compound; symmetry; case; theory; result
C10H6Cl2AuI4N2; P-1; -1% biaxial strain in the (001) plane; r2SCAN+D3(BJ); "longest distance from H to its first shell of neighbours 1.082 Å; strain normal to the (001) plane 1.792 %"
C2H6N4Se2; P21/c, #14; at 1.5 GPa; HSE06+D3; "longest distance from H to its first shell of neighbours 1.029 Å; change in volume -7.718 %"
C5H10N10O2; P-1, #2; at 2 GPa; HSE06+D3; "longest distance from H to its first shell of neighbours 1.092 Å; change in volume -11.71 %"
C6H8As2; P21/c, #14; at 4 GPa; r2SCAN+D3(BJ); "longest distance from H to its first shell of neighbours 1.091 Å; change in volume -17.12 %"